First-principles data

Calculations on Ru6PdNiSi4 [Pm] (-0.75% biaxial strain in the (001) plane) with PBE yield a N(E) within ~0.4 eV of E_F of 0.806 states/eV per atom, a ΔE vs. the undeformed cell of 1.385 meV atom⁻¹ and an avg. in-plane stress (+ = tension) of -2.169 GPa.

With r²SCAN, we obtain for trigonal W3Mo5N8 [P3m1, No. 156] (+0.8% [0001] uniaxial strain) a cell volume per atom of 10 Å³/atom.

Calculations on orthorhombic CdZnF4 [Cmmm, No. 65] (-3% [100] uniaxial strain) with HSE06@PBE yield a computed minimum direct band gap of 5.350 eV.

Calculations on NiAs-type chromium monotelluride (-3% (0001) biaxial strain) with HSEsol yield a max. atomic spin moment m_s of 3.906 μ_B. When unstrained CrTe (NiAs type, P63/mmc) is measured, the ordered moment is 2.45 μB (for Cr).